Computed values

We ran r2SCAN on Hf2Ta5Fe6 (space group R-3m) (remark: metallic, and in good metals electrons carry most of the heat) and found that its Pugh's ratio B/G is 1.95, its longitudinal speed of sound is 4.60 km/s, its shear sound velocity is 2.54 km/s, its mean sound speed is 2.83 km/s, its θ_D is 339 K and its theoretical minimum κ_L is 0.88 W/m-K.

When monoclinic Fe2CoAl8 (space group C2/m) is calculated with r2SCAN (remark: metallic, and in good metals electrons carry most of the heat), the Pugh's ratio B/G is 1.59, the longitudinal speed of sound is 7.01 km/s, the shear sound velocity is 4.10 km/s, the mean sound speed is 4.55 km/s, the θ_D is 558 K and the theoretical minimum κ_L is 1.4 W/m-K.

We ran r2SCAN on monoclinic Y6N5 (space group C2/m) (remark: metallic, and in good metals electrons carry most of the heat) and found that its Pugh's ratio B/G is 1.35, its longitudinal speed of sound is 7.00 km/s, its shear sound velocity is 4.27 km/s, its mean sound speed is 4.72 km/s, its θ_D is 554 K and its theoretical minimum κ_L is 1.3 W/m-K.

When monoclinic BaNi2In2 (space group C2/m) is calculated with r2SCAN (remark: metallic, and in good metals electrons carry most of the heat), the Pugh's ratio B/G is 1.96, the longitudinal speed of sound is 3.41 km/s, the shear sound velocity is 1.88 km/s, the mean sound speed is 2.10 km/s, the θ_D is 220 K and the theoretical minimum κ_L is 0.50 W/m-K.